Simulation summary

vitreous Si4O5N2, reaction Si-N + H2O → Si-OH + H-N of one molecule with one Si-N bond, at one 1.84 Å bond picked for a low transition state and for a low product, with the attacked Si bonded to 3 O and 1 N, and the leaving N to 3 Si at angles of 110° and 142° to the bond
functional: r2SCAN+rVV10
remark: a learned potential made the glass
zero-point vibrational energy correction for the pre-reactive complex with respect to the separated molecule and glass: 0.14 eV
ΔZPE of reaction (vs. free molecule + bare glass): 0.15 eV